Simulation summary

[PBE] ReCaH9 in P6_3/mmc: lowest ω_opt(Γ) (< 0 if imaginary) = -169.8 cm⁻¹, average ε_∞ = 4.317